Calculated properties

Calculations on a lithium substitutional on manganese (LiMn) (next to 4 Co and 4 Mn) in Mn₂CoAl in F-43m, #216 (1/16 substitution) with vdW-DF-cx (remark: doubtful: it includes the strain energy of another functional's geometry) yield a substitution energy E_sub of -0.3 eV.
Calculations on a scandium substitutional on zirconium (ScZr) in ZrPt₅Sb in P4/mmm, #123 (1/4 substitution) with hybrid DFT (HSE06) yield a substitution energy E_sub of -0.5 eV.
With DFT (r2SCAN), we obtain for GaAl₄P₂Sb₃ in Cm, #8 a mean atomic volume of 25 Å3/atom.
Calculations on MnPt₃Cu in Cmcm, #63 with r2SCAN+rVV10 (remark: not the ground state; doubtful: it includes the strain energy of another functional's geometry) yield an E_f of -0.4 eV per atom.
With PBEsol+D3(BJ), we obtain for an InGa₂As₂Sb(100) slab in Imm2, #44 (4.2 Å thick) (remark: doubtful: it includes the strain energy of another functional's geometry) a γ_surf of 0.7 J m-2.
With DFT (PBEsol), we obtain for Br substituting for Te in MgTe in F-43m (1 in 27) (remark: doubtful: the moment doesn't fit the electron count, so bands are partly filled on this k-mesh) a net spin magnetic moment per cell of 0.725 μB and a highest spin magnetic moment among all atomic sites of 0.011 μB.
Calculations on Na2MnSnSe4 in I-4 with DD-r2SCANH yield a computed largest energy gap near the Fermi level of 2.799 eV, a computed HOMO-LUMO gap of 2.799 eV and a highest spin magnetic moment among all atomic sites of 4.510 μB.
With DFT (r2SCAN), we obtain for a CsMgTlCl₆(11-20) slab in P312, #149 (9.9 Å thick) an electron affinity of 5.2 eV.
With DFT (r2SCAN), we obtain for a GeSi₅(010) slab in P2₁/m, #11 (H-passivated thin film, t = 5.8 Å) a γ (relative to bulk and molecular H₂) of 0.166 J m-2.
Calculations on a Pd₈Cu₂In(001) slab in C2/m, #12 (11.8 Å thick) with DFT (PBEsol) yield a N(E) within ~0.2 eV of EF of 0.924 states/eV per atom.
Calculations on Se substituting for S in MgHgZn2S4 in I-42m (1 in 16) with HSEsol yield a computed largest energy gap near the Fermi level of 2.544 eV and a computed HOMO-LUMO gap of 2.544 eV.
Calculations on a neutral Ca vacancy in CaCuO2 in Cmcm (32-atom cell, from the pure elements) with DFT (PBEsol) yield an energy of formation of 5.9 eV.